First-principles data

beta-Ga2O3 (C2/m), Ta on Ga's site, on the Ga site with 6 O neighbours at a mean 2.00 Å, net spin 0 μB at charge +2 and 1 μB at charge +1
functional: HSE06
remark: the host also self-traps holes; such values missed their lab check
PL band width W(0 K) for hole capture by the +1 state: 0.56 eV

(0001) face of ruthenium with 25% of its hcp hollows filled by oxygen in a 2×2 superstructure, surface Ru atom (bonded to H, O and 9 Ru; 1.1 Å below the adsorbate-free surface's top heavy atom; one of 2 alike) beside reacted SiH2(NHtBu)2 (split into C8H20N2Si (on O and Ru) and 2 × H (on Ru)), at a coverage of 0.57/nm²
functional: PBEsol ΔSCF on r2SCAN+rVV10 geometries
remark: its lab check passed, but had no case like this; other products may be lower
BE(Ru 3d5/2) relative to the Fermi edge with single-line experimental calibration: 279.95 eV
binding energy offset of the ruthenium 3d5/2 photoemission peak from the substrate's own peak: -0.05 eV

wurtzite AlN with Ca on 16.7% of the cation sites and Sn on 16.7% of the cation sites, stress-free, one quasi-random Al32Ca8Sn8N48 cell, uniform polarization reversal through the layered hexagonal structure
functional: r2SCAN+rVV10
remark: this method missed its lab check; real films switch at far lower fields
forward intrinsic coercive field (maximum-slope estimate from the switching path): 29.7 MV/cm
Ec (intrinsic, max. path slope, backward): 27.5 MV/cm

TaN (tantalum mononitride) (Fm-3m, #225), free-standing 0.74 nm diameter [100] nanowire, Ta9N9 per period, 18 atoms in total
functional: r²SCAN
mean change in bond length after relaxation, relative to the as-cut structure: 1.6 %
maximum internuclear distance across the wire: 6.4 Å

Cu3Al (Pmmn, #59), free-standing 1.26 nm thick (100) film, with a the shorter of a and b, 6 atomic layers, 300 K, current flowing along [010]
functional: PBEsol on rescaled r2SCAN geometries
remark: not checked against measurements
ballistic conductance per unit width for a Fermi level shift of -0.2 eV: 14.6 G₀/nm
ballistic conductance per unit width for a Fermi level shift of -0.1 eV: 14.4 G₀/nm
ballistic conductance per unit width for a Fermi level shift of +0.1 eV: 14.6 G₀/nm
ballistic conductance per unit width for a Fermi level shift of +0.2 eV: 15.1 G₀/nm

reaction W((CH3)3CN)2(N(CH3)2)2(g) + 9 H2(g) → W(s) + 2 N2(g) + 12 CH4(g)
functional: ωB97M-V with measured sublimation enthalpies
remark: this method missed its lab check
heat of reaction at 298 K (ΔH): -7.99 eV

amorphous indium-gallium oxide (2:1 In:Ga), In atom (bonded to 5 O and 1 H; to 5 O without the defect; 1.55 Å from the defect) at an O vacancy holding one H (charge +1; as H on metal; the missing O was bonded to 1 In and 2 Ga; nearest metals In at 1.6 Å, Ga at 1.9 Å, Ga at 3.2 Å, In at 3.2 Å and Ga at 3.3 Å)
functional: LAK on r2SCAN geometries
remark: such values missed their lab check, which had only other elements; a learned potential made the glass; includes a lasting rearrangement of the glass
¹¹⁵In nuclear quadrupole coupling constant (C_Q): 277 MHz

CdTe (cadmium telluride), Na_Cd defect, defect charge of -1
functional: r²SCAN
remark: such values missed their lab check, which had only other elements
average change in tellurium 3d binding energy from its perfect-crystal value for 3 atoms 2.9 Å from the defect center (initial-state approximation): -0.74 eV
Te 3d binding energy shift relative to defect-free bulk in the initial-state approximation (single atom 3.0 Å from the defect centre): -0.73 eV
average change in cadmium 3d binding energy from its perfect-crystal value for 5 atoms 4.6 Å from the defect center (initial-state approximation): -0.31 eV
average change in cadmium 3d binding energy from its perfect-crystal value for 7 atoms 4.7 Å from the defect center (initial-state approximation): -0.31 eV